tetragonal ordered NaIn0.5Al0.5S2 (space group I-4); r²SCAN; lowest zone-center optical phonon frequency (negative if imaginary) 92.66 cm-1